BaMgAu2Ga (I-4m2)
functional: MS-PBEl
density of states within about 0.2 eV of the Fermi level: 0.518 states/eV per atom